DFT results

Crystal & Case & Method & Remark & Core-level Mo 3d5/2 binding energy (from the Fermi level, calibrated to one measured line) [eV] & Core-level Mo 3d5/2 binding-energy shift (relative to the substrate's own line) [eV] & Initial-state part of the Mo 3d5/2 shift (relative to the substrate's own line) [eV] & Final-state (screening) part of the Mo 3d5/2 shift (relative to the substrate's own line) [eV] \\
\hline
bare Mo(110) & surface Mo atom (bonded to 10 Mo, and to 2 C and Ru of the adsorbate; level with the adsorbate-free surface's top heavy atom) beside reacted tricarbonyl(2,3-dimethylbutadiene)ruthenium (split into C8H10O2Ru (on Mo) and CO (on Mo)), coverage 0.89 per nm² & r2SCAN ΔSCF on r2SCAN+rVV10 geometries & its lab check passed, but had no case like this; other products may be lower & 227.78 & -0.11 & -0.11 & 0.00 \\